the reaction CH3C(O)NC* + O* → CH2C(O)NC* + OH* on Ru(10-15) by rev-vdW-DF2 (remark: not checked against measurements) -> reaction energy (each species adsorbed separately) 0.15 eV
dissociation of adsorbed CH2CHCC into adsorbed CHCHCC and H on Mo(321) by r²SCAN+rVV10//rev-vdW-DF2 (remark: not checked against measurements) -> reaction energy (each species adsorbed separately) -0.47 eV